Simulation summary

ordered Ba0.5Sr0.5FeO3 in P4/mmm, neutral vacancy on the Sr sublattice (VSr), relative to the pure elements, supercell of 40 atoms by DFT (PBEsol) -> formation enthalpy 8.5 eV
Ta2CrMn8Al in P3m1, neutral vacancy on the Mn sublattice (VMn) (next to 3 Al, 6 Mn and 3 Ta), relative to the pure elements, supercell of 36 atoms by DFT (PBEsol) -> formation enthalpy 2.8 eV
La2Ni3ZnSi4 in P-4m2, neutral Si-on-Ni antisite (4-fold site), 30-atom cell, from the pure elements by hybrid DFT (HSE06) (remark: doubtful: it includes the strain energy of another functional's geometry) -> formation enthalpy 0.2 eV
Fe13Co3 in P4/mmm, neutral vacancy on the Fe sublattice (VFe) (site 1 of 4), 32-atom simulation cell, Fe-rich chemical potentials by MACE-MPA-0 (machine-learned potential) -> formation enthalpy 2.0 eV
Sr2Ag3GaAl4 in P-4m2, neutral Ar interstitial (Ar_i), relative to the pure elements, supercell of 30 atoms by r2SCAN+SOC (remark: doubtful: it includes the strain energy of another functional's geometry) -> formation enthalpy 4.1 eV
CdZn3S2Se2 in R3m, neutral Zn vacancy (next to 4 S), 32-atom cell, from the pure elements by DFT (PBEsol) -> formation enthalpy 3.8 eV
Sc5S7 in C2/m, neutral Sc vacancy (site 1 of 3), 36-atom cell, Sc-rich by r2SCAN+D3(BJ) -> formation enthalpy 4.3 eV
Zn7SSe6 in Imm2, neutral native Zn interstitial (Zn_i), relative to the pure elements, supercell of 28 atoms by vdW-DF-cx (remark: doubtful: it includes the strain energy of another functional's geometry) -> formation enthalpy 2.7 eV
PtCu3Al in R3m, neutral Cu vacancy (next to 3 Al, 6 Cu and 3 Pt), 35-atom cell, from the pure elements by WC (remark: doubtful: it includes the strain energy of another functional's geometry) -> formation enthalpy 1.3 eV
SnSi8C in Cm, neutral vacancy on the Si sublattice (VSi) (site 7 of 8), relative to the pure elements, supercell of 30 atoms by mBEEF (remark: doubtful: it includes the strain energy of another functional's geometry) -> formation enthalpy 1.1 eV
Ti2CuSn in P4/mmm, neutral Ti-on-Sn antisite (TiSn), relative to the pure elements, supercell of 32 atoms by DFT (r2SCAN) -> formation enthalpy 1.6 eV
Ca2Ru3O8 in C2/m, neutral Cu interstitial (Cu_i), relative to the pure elements, supercell of 26 atoms by hybrid DFT (HSE06) (remark: doubtful: it includes the strain energy of another functional's geometry) -> formation enthalpy 0.1 eV